Calculated properties

## the gas-phase dissociative ionization e⁻ + CuCp(PMe3) → Cu(PMe3) + Cp⁺ + 2 e⁻
B2GP-PLYP-D3(BJ)//ωB97X-D3(BJ) results
remark: not checked against measurements
reaction threshold energy from thermochemistry at 0 K: 12.09 eV

## cubic zinc-blende GaN with 41.7% of the cations substituted by In, stress-free, one quasi-random Ga28In20N48 cell
HSE06 on r2SCAN+rVV10 geometries results
remark: this method missed its lab check
computed band gap Eg (counting any defect levels): 1.7 eV

## Al on Ga's site with added H near the interface of amorphous SiO2 on amorphous InGaZnO4 (model 2), 6.4 Å into the amorphous InGaZnO4 from interface 1
HSE results
remark: one site in one model; not checked against measurements
H binding energy relative to interstitial H 5.0 Å into a-InGaZnO4, positive if bound, EF at the VBM of a-InGaZnO4: 0.65 eV
energy to release H to an interstitial site 5.0 Å into amorphous InGaZnO4, Fermi level at mid-gap of amorphous InGaZnO4: 0.65 eV
E_bind (> 0 if bound) relative to interstitial H 5.0 Å into amorphous InGaZnO4, EF at CBM (a-InGaZnO4): 0.65 eV

## bare Ru(0001), tetrakis(dimethylamido)titanium adsorbed on a full inhibitor layer of bis(dimethylamino)dimethylsilane (bound by SiMe2(NMe2)2 → SiC6H17N2* + ½ H2; 1.9 per nm²), 1.57 nm² cell
optB88-vdW//r2SCAN+rVV10 results
remark: not checked against measurements
adsorption energy for molecular (undissociated) adsorption, negative if favorable: -0.84 eV

## gaseous NiCl, name: nickel monochloride
binary-encounter-Bethe (BEB) theory on Hartree-Fock orbitals with an ωB97M-V threshold results
remark: not checked against measurements; its ionization threshold is unsure; Hartree-Fock's electronic state may differ from DFT's; an electronic state is unsure
Maxwellian-averaged ionization rate coefficient at an electron temperature of 2 eV: 3.7e-16 m³/s
Maxwellian-averaged ionization rate coefficient at an electron temperature of 3 eV: 2.5e-15 m³/s
Maxwellian-averaged ionization rate coefficient at an electron temperature of 5 eV: 1.3e-14 m³/s
Maxwellian-averaged ionization rate coefficient at an electron temperature of 10 eV: 5.9e-14 m³/s

## V_O defect in amorphous In-Ga-Zn oxide, In/Ga/Zn = 5/1/3, mean over sites
DD-PBE0 results
remark: a learned potential made the glass; not checked against measurements; in r2SCAN it would probably ionise first at most sites; a larger cell would probably lower r2SCAN's barrier at most sites
lowest vacancy hopping barrier for a single hop in the 0 charge state: 1.80 eV

## second transition state in the aqueous cleavage of the In-As bond of In(OH)2(H2O)-AsH2 (a cluster model of InAs) by acetic acid, 3 further explicit waters, etchant at 1 mol/L, a path on which the metal first binds the new group; at this point: In-O forms and H transfer
ωB97M-V/SMD//B3LYP-D4 results
Wiberg bond index (WBI) for the In-As bond to the departing group: 0.76
intrinsic atomic orbital (IAO) charge on the In center: 1.37 e
q_IAO(leaving As): 0.10 e
In-O WBO (bond being formed): 0.15

## α-cristobalite SiO2(101) with 4.9 NH2/nm², reaction N-H* + AlCl3 → N-AlCl2* + HCl (first ligand exchange), 1.63 nm² cell
ωB97M-V//r2SCAN+rVV10 results
remark: r2SCAN+rVV10 missed its lab check on barriers; a higher saddle may lie on the way; the surface is metastable, as it has a lower form
forward reaction barrier from the adsorbed state: 1.18 eV
ETS − E(separated reactants): -1.13 eV
Ea,rev (from adsorbed products): 0.16 eV
overall reaction barrier, maximum energy rise from any state to a subsequent state, including product desorption: 1.39 eV

## the reaction Al(acac)(CH3)2* → Al(CH3)2* + acac* on Mo(321), acac: acetylacetonate
RPBE//rev-vdW-DF2 results
remark: this method puts whole depositions too far uphill
ΔrE for separately adsorbed species: 0.01 eV

## CuAu-ordered GaAlAs2, germanium substitutional on gallium, an ordered alloy
DD-RSH-CAM results
remark: not converged with the cell's size; a lower state may be missing; a charge may not be stable; this method missed its lab check on levels
photoluminescence linewidth at 300 K for recombination of a valence-band hole with the defect in charge state 0: 0.26 eV

## monoclinic zirconium(IV) oxide (#14), chlorine substitutional on oxygen, in its lowest form at each charge
HSE results
remark: not checked against measurements
ΔE_form at ε_vol = -1.5% (hydrostatic), q = -1, EF at VBM: 129 meV
ΔE_form at ε_vol = +1.5% (hydrostatic), q = -1, EF at VBM: -146 meV
strain-induced shift in formation energy under -2% in-plane biaxial strain on (001), q = -1, EF = E_VBM: 689 meV
strain-induced shift in formation energy under +2% in-plane biaxial strain on (001), q = -1, EF = E_VBM: -574 meV
change in defect formation energy at -1% strain under uniaxial stress along [100], charge state -1, Fermi level at the VBM: 57 meV
change in defect formation energy at +1% strain under uniaxial stress along [100], charge state -1, Fermi level at the VBM: -68 meV

## halite-structured GaN with a cation-site Be occupancy of 8.33% and an anion-site O occupancy of 8.33%, stress-free, one quasi-random Ga44Be4N44O4 cell
DFT-LDA results
remark: the same calculation in HSE06 missed its lab check
computed band gap Eg (counting any defect levels): 0.9 eV